{"compound": "HfPdCu", "space_group": "I4mm, No. 107", "method": "r2SCAN meta-GGA", "modulus of elasticity in shear [GPa]": 63, "E [GPa]": 168}